DFT results

PBEsol at r²SCAN's lattice gives the C-N pair (C<sub>Si</sub>–N<sub>C</sub>) in 4H-SiC (4H polytype, charge -1, Cs symmetry, atom: the defect's N, with 3 Si as neighbours) a single-atom (Einstein) wavenumber (stiffest axis, with all other atoms held) of 750 cm-1. PBEsol at r²SCAN's lattice gives the C-Ga pair (C<sub>N</sub>–Ga<sub>Al</sub>) in AlN (charge -1, C3v symmetry, atom: the defect's C, with 3 Al and 1 Ga as neighbours) a single-atom (Einstein) wavenumber (stiffest axis, with all other atoms held) of 763 cm-1.